compound & case & functional & remark & on-site force constant of Fe (softest direction) [eV/Å²] & on-site force constant of Fe (intermediate direction) [eV/Å²] & on-site force constant of Fe (stiffest direction) [eV/Å²] \\
\hline
4H-silicon carbide & interstitial Fe, 4H polytype, neutral, 2 unpaired electrons & r2SCAN & rough, as an atom is too loosely held to be harmonic & 11.6 & 22.2 & 24.2 \\